Calculations on PbInVCl₆ in P312, No. 149 with r²SCAN+U+rVV10 yield a Pb 6s electron count per atom (filled states) of 2.0, a centre of gravity of the occupied Pb 6s states with respect to the top of the valence band of -6.86 eV, a Pb 6p electron count per atom (filled states) of 1.2, an In 5s electron count per atom (filled states) of 1.9, a centre of gravity of the occupied In 5s states with respect to the top of the valence band of -2.01 eV and an In 5p electron count per atom (filled states) of 0.7.
Calculations on BaRu2Ge2B in P4/mmm with r²SCAN yield a wavelength at the reflectance minimum of 460 nm and a dip reflectance of 33 %.
With r²SCAN, we obtain for CaSi23 in Pm-3n a plasma frequency ωp of 1.74 eV, an rms electron group velocity at EF of 3.23 ×10⁵ m/s and a resistivity–mean free path product (ρλ) of 53.5 ×10⁻¹⁶ Ω m².
Calculations on Sr₂PtAgIn₄ in Amm2, No. 38 with r²SCAN yield a ⟨V_Bader⟩(Sr) of 20.0 Å³, a ⟨V_Bader⟩(Pt) of 28.5 Å³, a ⟨V_Bader⟩(Ag) of 25.1 Å³ and a ⟨V_Bader⟩(In) of 27.3 Å³.
Calculations on B₂SO₆ in Ibam, No. 72 with r²SCAN yield a splitting of the top two valence bands of 0.26 eV.
With r²SCAN, we obtain for LaCo4Ga in P6/mmm an electric field gradient Vzz at Ga of -5.29 ×10²¹ V/m², a Ga-site field-gradient asymmetry parameter of 0.89, an absolute value of the nuclear quadrupole coupling constant of gallium of 21.9 MHz and a highest Ga NQR frequency of 12.3 MHz.
Calculations on CuGaF₆ in R3̄, No. 148 with r²SCAN shifted to the HSE06 gap yield a direct absorption onset at α = 1 μm⁻¹ of 3.95 eV, a calculated optical absorption onset relative to Eg of 0.05 eV, a direct absorption onset at α = 10 μm⁻¹ of 4.07 eV, a direct contribution to the absorption coefficient at 589 nm of 0.00 per μm and an ideal solar cell efficiency for a 0.5 μm thick absorber with direct absorption only of 0.1 %.
Calculations on EuCu3Fe4O12 in Im-3 with r²SCAN+U yield a separation of the two highest valence bands in the VBM spin channel of 0.00 eV.